compound	symmetry	system	method	remark	surface energy γ [J/m^2]
tin sesquiselenide	R-3c	(0001) face, 13.0 Å film	vdW-DF-cx	doubtful: it includes the strain energy of another functional's geometry	0.24